According to PBE0-D3(BJ)//ωB97X-D3(BJ), the gas-phase dissociative ionization e⁻ + ZnClI → ZnI + Cl⁺ + 2 e⁻ (remark: not checked against measurements) has a thermochemical threshold energy at 0 K of 17.22 eV.

At the ωB97M-V//ωB97X-D3(BJ) level, MnH⁻ formation through loss of neutral CO in DEA to gaseous MnH(CO) (remark: not checked against measurements) shows a thermochemical threshold energy at 0 K of -0.22 eV.

At the B2GP-PLYP-D3(BJ)//ωB97X-D3(BJ) level, the gas-phase dissociative electron attachment e⁻ + BH3(NHMe2) → BH2(NHMe2) + H⁻ (remark: not checked against measurements) shows a thermochemical threshold energy at 0 K of 3.74 eV.

At the r2SCAN-D4//ωB97X-D3(BJ) level, the gas-phase dissociative ionization e⁻ + RuF3(NH2) → RuF3 + NH2⁺ + 2 e⁻ (remark: not checked against measurements; a ground state's spin is unsure) shows a thermochemical threshold energy at 0 K of 13.83 eV.